Calculated properties

Compound  Symmetry  Case  Theory  Substitution energy [eV]
TiNaO2  R3m  substitutional zirconium on the titanium site (Zr_Ti), 1 in 7  r2SCAN  -0.12